Computed values

c-[CH(SiCl₃)CHCHCHCH] adsorbed on Mo₅Si₃(110) with Si termination by rev-vdW-DF2 => zero-point energy change on adsorption 0.03 eV, net Bader charge on the adsorbate -1.34 e, work function change on adsorption (one adsorbate per 1.01 nm²) -0.18 eV, highest harmonic wavenumber of the adsorbate 3088 cm-1
CH₂CO on the Al/Ru-terminated (110) surface of RuAl by rev-vdW-DF2 (remark: some starts fell apart, so it may be short-lived) => zero-point energy change on adsorption 0.07 eV, net Bader charge on the adsorbate -1.01 e, work function change on adsorption (one adsorbate per 1.01 nm²) -0.04 eV, highest harmonic wavenumber of the adsorbate 3117 cm-1